With r²SCAN, we obtain for Ca₃Ni₇C₂ in R-3m a plasma frequency of 2.01 eV, a rms Fermi velocity of 2.52 ×10⁵ m/s, a resistivity times mean free path of 34.6 ×10⁻¹⁶ Ω m², a lowest plasma frequency of 2.01 eV, a highest plasma frequency of 2.02 eV and a resistivity times mean free path along best axis of 33.9 ×10⁻¹⁶ Ω m². With r²SCAN, we obtain for Y₈GaSn₂ in C2/m a mean Bader basin volume (Y) of 23.8 Å³, a mean Bader basin volume (Ga) of 41.1 Å³ and a mean Bader basin volume (Sn) of 43.9 Å³. With r²SCAN, we obtain for ZrRhSi in P-62m an electrons per atom (filled shells, Zr 4d) of 3.1, a band centre from the Fermi level (filled shells, Zr 4d) of -2.70 eV, an electrons per atom (filled shells, Rh 4d) of 8.3, a band centre from the Fermi level (filled shells, Rh 4d) of -3.19 eV, an electrons per atom (filled shells, Si 3p) of 3.0 and a band centre from the Fermi level (filled shells, Si 3p) of -3.57 eV. With HSE06, we obtain for RbPbTiCl₆ in P1 a sizes of the largest moments within atomic spheres (Ti) of 0.81 μB. With r²SCAN, we obtain for CsLi₂(OH)₃ in P2₁/m an elastic constant (C11) of 45.7 GPa, an elastic constant (C12) of 15.9 GPa, an elastic constant (C13) of 12.5 GPa, an elastic constant (C22) of 78.8 GPa, an elastic constant (C23) of 19.7 GPa and an elastic constant (C33) of 44.9 GPa. Calculations on Rb₂K₂OsO₄ in C2/m with HSE06 yield a computed least direct gap of 2.16 eV. Calculations on EuV(PO₄)₂ in C2/m with r2SCAN+U yield a site moments (Eu) of 6.33 μB and a site moments (V) of 1.23 μB. Calculations on LaNi₂ in C2/m with r²SCAN yield an interband ε2 (0.5 eV) of 61, an interband ε2 (0.75 eV) of 44, an interband ε2 (1 eV) of 35, an interband ε2 (1.25 eV) of 30, an interband ε2 (1.5 eV) of 26 and an interband ε2 (2 eV) of 22. With r²SCAN, we obtain for BaRhIn₆ in P4/mmm a volume of 26 Å³/atom. With r²SCAN, we obtain for Pd₅P₂ in C2/c an electrons per atom (filled shells, Pd 4d) of 9.2, a band centre from the Fermi level (filled shells, Pd 4d) of -3.51 eV, an electrons per atom (filled shells, P 3p) of 3.5 and a band centre from the Fermi level (filled shells, P 3p) of -5.50 eV. Calculations on CsMgFe2Cl8 in P-1 with r2SCAN+U+rVV10 yield a formation energy of -1.5 eV/atom. Calculations on C₄H₉NO in P2₁/c with r2SCAN+rVV10 yield a gap slope with pressure of -4.4 meV/GPa, a computed gap slope with log volume of 0.05 eV, a computed least direct gap slope with log volume of -0.32 eV and a hydrostatic bulk modulus of 11.4 GPa. With r2SCAN shifted to the HSE06 gap, we obtain for NaAc₂TaO₆ in P2₁/c a refractive index at 589 nm (at 16° from c) of 2.00, a refractive index at 589 nm (along b) of 2.02 and a refractive index at 589 nm (at 19° from a) of 2.03. With r²SCAN, we obtain for GdAuZn₂ in Cmcm a magnetic moment of 1.9 μB/atom. With r²SCAN, we obtain for Na₃Ag₃W₂O₆F₆ in R-3 a shear modulus of 14.8 GPa, a Young's modulus of 41.0 GPa, a Poisson ratio of 0.38, a density of 5.97 g/cm³, a hydrostatic bulk modulus of 57.1 GPa and a universal anisotropy index of 0.95. With r2SCAN+rVV10, we obtain for CsAgPb₂Cl₇ in I-4m2 a unscreened plasma energy of free electrons of 2.09 eV, a least unscreened plasma energy over polarisations of 0.17 eV, a lowest plasmon of 1.25 eV, a width of clear window above plasmon of 0.77 eV, a sunlight absorbed by an opaque piece of 80 % and a daylight through a 10 nm film of 88 %.